Computed values

Crystal; System; Theory; Remark; O 1s BE shift vs. mean O BE of the defect-free film [eV]
a-InGaZnO₄ at a low density of 5.24 g/cm³; "O atom (of a hydroxyl; neighbours Ga at 1.85 Å (which has 4 O), Zn at 2.04 Å (3 O); H at 0.984 Å; 0.98 Å from the defect) at interstitial H (charge -1; as a hydroxyl; nearest metals Ga at 2.3 Å, Zn at 2.6 Å, Ga at 2.7 Å, Ga at 3.0 Å and In at 3.6 Å)"; HSE06 ΔSCF on r²SCAN geometries; "a learned potential made the glass; metals trap two of the electrons, and in HSE06 such forms are almost never as stable as charge +1; without the cell's charged background, about 0.2 eV higher per unit of positive charge"; 1.55